First-principles data

compound & space group & method & heat of formation [eV per atom] \\
\hline
In3GaN4 & P-43m & MACE-MPA-0+D3(BJ) (machine-learned potential) & -0.2 \\